Calculated properties

Task: estimate the DFT (PBE) result for cubic double perovskite Sr₂MgTeO₆ in #225.
Answer: calculated band gap Eg 2.24 eV

Task: estimate the DFT (r2SCAN) result for LaBaAgTeO₆ in #216 (remark: doubtful).
Answer: directionally averaged hole effective mass (harmonic mean) 0.768 m_0

Q: What does DFT (PBE) give for Ni₄Nb₃Be₇ in #63?
A: The magnetization M is 0.00 μ_B/atom.

Task: estimate the DFT (PBEsol) result for V₃WO₈ in #65 (remark: doubtful: it includes the strain energy of another functional's geometry).
Answer: formation energy per atom -2.43 eV atom⁻¹

Q: What does PBE+D3(BJ) give for zinc silicon nitride (ZnSiN₂) in #160 (+0.8% biaxial strain in the (0001) plane)?
A: The wavenumber of the lowest-lying optical phonon at the Brillouin zone centre (negative if imaginary) is 164.8 1/cm.

Task: estimate the PET-OMat-S+D3(BJ) (machine-learned potential) result for ordered In₀.₅Ga₀.₅P₀.₅As₀.₅ in #156.
Answer: atomic volume 24.3 Å³ per atom

Q: What does optB86b-vdW give for Zr3W3Al2C4 in P3m1?
A: The N(E) within ~0.4 eV of EF is 0.431 states/eV per atom.

Q: What does PBE0@PBE give for Sn₃ZrSe₈ in #164 (+0.75% biaxial strain in the (0001) plane)?
A: The calculated band gap Eg is 1.46 eV.